Crystal & Case & Theory & Remark & ¹⁷O quadrupolar coupling constant C_Q [MHz] \\
\hline
amorphous In-Ga oxide (In:Ga = 2:1) & O atom (bonded to 2 In and 2 Ga at 1.97 to 2.22 Å), defect-free, quenched sample 7 & HSE06 on r2SCAN geometries & such values missed their lab check; a learned potential made the glass & 2.00 \\
amorphous In-Zn oxide (In:Zn = 1:2) & O atom (bonded to 3 In and 1 Zn; 3.29 Å from the defect) at interstitial H (charge +1; as a hydroxyl; nearest metals Zn at 2.5 Å, Zn at 2.6 Å, Zn at 2.6 Å, Zn at 2.7 Å and Zn at 2.9 Å) & LAK on r2SCAN geometries & such values missed their lab check; a learned potential made the glass & 1.92 \\
amorphous In-Ga-Zn oxide (In:Ga:Zn = 2:3:1) & O atom (bonded to 1 In and 2 Ga; 3.69 Å from the defect) at interstitial H (charge +1; as a hydroxyl; nearest metals Ga at 2.4 Å, Ga at 2.7 Å, Ga at 2.7 Å, Ga at 3.4 Å and In at 3.5 Å) & LAK on r2SCAN geometries & such values missed their lab check; a learned potential made the glass; the sign means little, as η is near 1 & -4.00 \\
amorphous In-Ga-Zn oxide (In:Ga:Zn = 4:1:1) & O atom (bonded to 3 In; 2.61 Å from the defect) at an O vacancy with one H 2.5 Å away (charge -1; as H on metal; the missing O was bonded to 4 In; the metals nearest to the vacant site are In at 1.9 Å, In at 2.0 Å, In at 2.0 Å, In at 2.4 Å and In at 3.7 Å) & LAK on r2SCAN geometries & such values missed their lab check; a learned potential made the glass; the structure isn't a minimum in HSE06; it may ionize in a larger cell; metals trap two of the electrons, and in HSE06 such forms are almost never as stable as charge +1; includes a lasting rearrangement of the glass; the sign means little, as η is near 1 & 4.12 \\